Computed values

According to r²SCAN, SrPt3P (space group Cmcm) has a unscreened plasma energy of free electrons of 3.59 eV, a least unscreened plasma energy over polarisations of 2.66 eV, a lowest plasmon of 13.73 eV, a sunlight absorbed by an opaque piece of 48 %, a daylight through a 10 nm film of 23 % and a width of hyperbolic range of 0.00 eV.
At the r²SCAN level, YScAl₂ (space group P4/mmm, tetragonal) shows a unscreened plasma energy of free electrons of 3.69 eV, a lowest plasmon of 14.08 eV, a sunlight absorbed by an opaque piece of 43 %, a daylight through a 10 nm film of 17 %, a width of hyperbolic range of 0.00 eV and a mean interband ε2 from 800 to 2500 nm of 21.
According to r²SCAN, Mg2CuGa8 (space group P4/mmm) has a unscreened plasma energy of free electrons of 8.22 eV, a least unscreened plasma energy over polarisations of 7.70 eV, a lowest plasmon of 13.89 eV, a plasmonic quality −ε1/ε2 at 633 nm of 1.4, a sunlight absorbed by an opaque piece of 15 % and a daylight through a 10 nm film of 11 %.
At the r²SCAN level, Sc₂Rh₅B₂P (space group P4/mbm, tetragonal) shows a unscreened plasma energy of free electrons of 3.69 eV, a least unscreened plasma energy over polarisations of 2.08 eV, a lowest plasmon of 16.23 eV, a sunlight absorbed by an opaque piece of 47 %, a daylight through a 10 nm film of 22 % and a width of hyperbolic range of 0.00 eV.
According to r²SCAN, CaRhGa₄ (space group Cmcm, orthorhombic) has a unscreened plasma energy of free electrons of 4.97 eV, a least unscreened plasma energy over polarisations of 4.20 eV, a lowest plasmon of 14.01 eV, a plasmonic quality −ε1/ε2 at 633 nm of 0.47, a sunlight absorbed by an opaque piece of 31 % and a daylight through a 10 nm film of 23 %.
According to r²SCAN, Ag₃GaAl₃ (space group P6₃/m, hexagonal) has a unscreened plasma energy of free electrons of 5.82 eV, a least unscreened plasma energy over polarisations of 4.97 eV, a lowest plasmon of 12.28 eV, a plasmonic quality −ε1/ε2 at 633 nm of 1.1, a sunlight absorbed by an opaque piece of 19 % and a daylight through a 10 nm film of 14 %.
At the r²SCAN level, Pd6Zn5In (space group Cmmm) shows a unscreened plasma energy of free electrons of 7.00 eV, a least unscreened plasma energy over polarisations of 6.12 eV, a plasmonic quality −ε1/ε2 at 633 nm of 0.82, a sunlight absorbed by an opaque piece of 32 %, a daylight through a 10 nm film of 43 % and a width of hyperbolic range of 0.00 eV.
According to r²SCAN, CaNi₃P₂ (space group C2/m, monoclinic) has a unscreened plasma energy of free electrons of 2.50 eV, a least unscreened plasma energy over polarisations of 1.79 eV, a lowest plasmon of 18.32 eV, a plasmonic quality −ε1/ε2 at 633 nm of 0.11, a sunlight absorbed by an opaque piece of 47 % and a daylight through a 10 nm film of 32 %.
According to r²SCAN, Sc₄Pd₂AgAu (space group R3̄m, rhombohedral) has a unscreened plasma energy of free electrons of 5.58 eV, a least unscreened plasma energy over polarisations of 5.42 eV, a lowest plasmon of 11.66 eV, a plasmonic quality −ε1/ε2 at 633 nm of 0.84, a sunlight absorbed by an opaque piece of 39 % and a daylight through a 10 nm film of 63 %.
At the r²SCAN level, CrFeB₂ (space group Amm2, orthorhombic) shows a unscreened plasma energy of free electrons of 3.96 eV, a least unscreened plasma energy over polarisations of 3.88 eV, a lowest plasmon of 10.87 eV, a sunlight absorbed by an opaque piece of 45 %, a daylight through a 10 nm film of 21 % and a width of hyperbolic range of 0.00 eV.
At the r²SCAN level, BaMg₃Pd₂ (space group Cmcm, orthorhombic) shows a unscreened plasma energy of free electrons of 3.12 eV, a least unscreened plasma energy over polarisations of 2.91 eV, a lowest plasmon of 8.17 eV, a plasmonic quality −ε1/ε2 at 633 nm of 1.1, a sunlight absorbed by an opaque piece of 32 % and a daylight through a 10 nm film of 44 %.
According to r²SCAN+rVV10, Sr₂Pt₂Bi₃ (space group C2/m, monoclinic) has a unscreened plasma energy of free electrons of 3.80 eV, a least unscreened plasma energy over polarisations of 2.94 eV, a lowest plasmon of 11.31 eV, a plasmonic quality −ε1/ε2 at 633 nm of 0.19, a sunlight absorbed by an opaque piece of 43 % and a daylight through a 10 nm film of 28 %.